First-principles data

Crystal; Space group; Theory; Result
rubidium lanthanum neptunium telluride (Rb2LaNpTe4); P2/m, #10; r2SCAN+rVV10; "electron m* at 2° relative to the a axis 0.54 m_e; electron effective mass along the b axis 0.64 m_e; electron effective mass along a direction 2° from the reciprocal axis c* 0.77 m_e"
ZrSnSeS3; Pmn2_1, #31; r2SCAN+rVV10; "electron effective mass along the b axis 0.29 m_e; effective mass of electrons along the crystallographic a axis 0.48 m_e; electron effective mass along the c axis 6.1 m_e"
cesium actinium vanadium sulfide (CsAcVS4); P2_1/m, #11; r2SCAN+rVV10; electron m* at 7° relative to the a axis 22 m_e
magnesium hafnium tin nitride (Mg2HfSnN4); P2/m, #10; r2SCAN; "effective mass of electrons along the crystallographic a axis 0.22 m_e; electron effective mass along the b axis 0.52 m_e; electron effective mass perpendicular to the ab plane 2.0 m_e"